DFT results

formula & space group & system & functional & remark & total energy with respect to the rutile-type structure [meV atom⁻¹] \\
\hline
hafnium oxide & P3_221, trigonal & - & PBEsol & - & 347.7 \\
fluorite titanium dioxide & - & - & SCAN & doubtful: it includes the strain energy of another functional's geometry & 263.1 \\
rutile germanium dioxide & P4_2/mnm, tetragonal & relaxed from the Pnnm structure & rSCAN & doubtful: it includes the strain energy of another functional's geometry & -0.03 \\
MgH2 & Imma & started as C2/m & PBEsol & - & 129.2 \\